crystal, space group, theory, result
trigonal Zn3Pt2Sc4, "P-3m1, no. 164", r2SCAN, N_3d(E_F) of Sc in states/(eV·Sc atom) 0.90; N_5d(E_F) of Pt in states/(eV·Pt atom) 0.13; N_3d(E_F) of Zn in states/(eV·Zn atom) 0.015
orthorhombic Co3Mn2V, "Cmmm, no. 65", r2SCAN, N_3d(E_F) of V in states/(eV·V atom) 0.77; N_3d(E_F) of Mn in states/(eV·Mn atom) 0.23; N_3d(E_F) of Co in states/(eV·Co atom) 0.17